{"formula": "Ti8N5", "sg": "P-4m2", "case": "(100) plane strained biaxially by -1.5%", "xc": "LDA", "computed band gap [eV]": 0.00}
{"formula": "HfSSe", "sg": "P3m1", "xc": "PBE+D3(BJ)", "static dielectric constant": 35.5, "lab value": "HfSSe (CdI2 type, P-3m1): static permittivity 37 (in the basal plane, 298 K, infrared reflectance)"}